Within HSE06, triclinic LiB3S5 in P1, triclinic is found to have a calculated smallest direct gap of 3.592 eV and a directional harmonic mean hole mass ⟨1/mh*⟩⁻¹ of 1.482 m0. Within HSE06, tetragonal K2HfBr5I in I4mm, tetragonal is found to have a calculated smallest direct gap of 3.687 eV and a median optical transition energy E_med of 8.678 eV. Within DD-RSH-CAM, 27H-SiC (+0.5% uniaxial strain along [11-20]) is found to have a calculated smallest direct gap of 4.272 eV. As measured, unstrained SiC (cubic, F-43m) has a smallest direct gap of 6.0 eV (300 K). monoclinic Ag2CdSiS3Te in Cm, monoclinic (+2.4% biaxial strain in the (001) plane, other dimensions held) was studied in HSE03, where its calculated smallest direct gap equals 1.422 eV. TlVF8 in Amm2 (-1% uniaxial strain along [001]) was studied in HSE06, where its calculated smallest direct gap equals 4.182 eV, its strain energy Es equals 0.167 meV atom⁻¹ and its uniaxial stress (tension positive) equals -0.261 GPa. C28H12F4N4O2S2 in P-1 (at 1 GPa) was studied in HSE06+D3(BJ), where its calculated smallest direct gap equals 0.785 eV. Within QSGW, cubic HfPdPb in F-43m, cubic is found to have a calculated smallest direct gap of 1.623 eV. Within TASK, triclinic C7H6N4S in P-1, triclinic (at 0.5 GPa) is found to have a calculated smallest direct gap of 2.408 eV. Within rSCAN, rhombohedral AgF2H in R-3m, rhombohedral (-1% biaxial strain in the (0001) plane) is found to have a calculated smallest direct gap of 1.921 eV. monoclinic HfSe3 in P2_1/m, monoclinic was studied in r²SCAN+D3(BJ), where its calculated smallest direct gap equals 0.833 eV. Within r²SCAN0, Sc2Se2Te in Immm (+0.5% biaxial strain in the (001) plane) is found to have a calculated smallest direct gap of 3.027 eV. La4PdO8 in Cmmm was studied in PBE0, where its calculated smallest direct gap equals 3.504 eV. Within HSE06, Ca2ZrSnO6 in Pmm2 is found to have a calculated smallest direct gap of 4.886 eV. Within LMBJ, tetragonal Cd4SSeTe2 in P-4m2, tetragonal is found to have a calculated smallest direct gap of 1.698 eV. Within HSE06, tetragonal Li2InICl2 in I-42m, tetragonal is found to have a calculated smallest direct gap of 3.495 eV and a directional harmonic mean hole mass ⟨1/mh*⟩⁻¹ of 1.228 m0. monoclinic NaLi2Y3S6 in C2/m, monoclinic was studied in HSE06, where its calculated smallest direct gap equals 3.512 eV, its Hill shear modulus equals 30.42 GPa, its VRH-averaged elastic modulus E equals 75.64 GPa, its VRH Poisson's ratio equals 0.243, its longitudinal sound velocity vl (polycrystalline) equals 5.254 km/s and its transverse acoustic velocity vT in polycrystalline form equals 3.061 km/s.